Calculated properties

Calculations on monoclinic Hg2 Mg1 Te3 in Cc with r²SCAN + spin-orbit coupling (remark: The undoped crystal's own electrons and holes change the coefficient by 10 μV/K or more up to 10¹⁸ per cm³ at 600 K and up to 10¹⁹ at 900 K, and the second set's often at heavier doping and lower temperature too. Those values, of which some even have their sign reversed, hang on the gap, and on giving electrons and holes the same relaxation time. r2SCAN usually makes a gap too narrow. HSE06 gives these bands a gap of 0.77 eV) yield an intrinsic carrier conc. (T = 300 K) of 3.7e+14 cm^-3, an intrinsic carrier conc. (T = 600 K) of 1e+17 cm^-3 and an intrinsic carrier conc. (T = 900 K) of 9.1e+17 cm^-3.
With r²SCAN + spin-orbit coupling, we obtain for monoclinic scandium(III) selenide (Sc2Se3) in C2/m (remark: The undoped crystal's own electrons and holes change the coefficient by 10 μV/K or more up to 10¹⁸ per cm³ at 900 K, and the second set's often at heavier doping and lower temperature too. Those values hang on the gap, and on giving electrons and holes the same relaxation time. r2SCAN usually makes a gap too narrow. HSE06 gives these bands a gap of 1.24 eV) an intrinsic carrier conc. (T = 600 K) of 2.6e+16 cm^-3 and an intrinsic carrier conc. (T = 900 K) of 7.2e+17 cm^-3.
Calculations on monoclinic Cu2 Hg1 S3 Se1 Si1 in Cm with r²SCAN + spin-orbit coupling (remark: The undoped crystal's own electrons and holes change the coefficient by 10 μV/K or more up to 10¹⁸ per cm³ at 600 K and up to 10¹⁹ at 900 K, and the second set's often at heavier doping and lower temperature too. Those values, of which some even have their sign reversed, hang on the gap, and on giving electrons and holes the same relaxation time. r2SCAN usually makes a gap too narrow. HSE06 gives these bands a gap of 1.39 eV) yield an intrinsic carrier conc. (T = 300 K) of 1.2e+14 cm^-3, an intrinsic carrier conc. (T = 600 K) of 1.4e+17 cm^-3 and an intrinsic carrier conc. (T = 900 K) of 2.2e+18 cm^-3.
With HSE06 + spin-orbit coupling, we obtain for tetragonal Ga1 Rh2 Sb1 Ta2 in I-42d an intrinsic carrier conc. (T = 600 K) of 3.3e+14 cm^-3 and an intrinsic carrier conc. (T = 900 K) of 6e+16 cm^-3.